First-principles data

Crystal & Case & Method & Remark & Segregation energy from a substitutional site in bulk Mo (negative if bound) [eV] \\
\hline
Ru impurity at the bcc-Mo Σ19(116)[1$\bar{1}$0] STGB & Mo-site substitution, d = 0.9 Å from the GB plane, GB area per solute 0.61 nm² & DFT (r2SCAN) & this method missed its lab check & -1.04 \\